First-principles data

ωB97X-D3(BJ) gives gaseous AsMe2(NHMe)⁺ (doublet, cation of: dimethyl(methylamino)arsine) a center-to-ligand As-C separation of 1.924 angstrom, an As–N distance of 1.784 angstrom, a ∠C–As–C of 109 deg, a smallest C–As–N bond angle of 104 deg and a largest angle subtended at As by C and N of 106 deg. ωB97X-D3(BJ) predicts that gaseous AsEt2 (name: diethylarsenic) has a center-to-ligand As-C separation of 1.963 angstrom and a ∠C–As–C of 96 deg. ωB97X-D3(BJ) gives gaseous AsMe3 (name: trimethylarsine) a center-to-ligand As-C separation of 1.957 angstrom and a ∠C–As–C of 97 deg.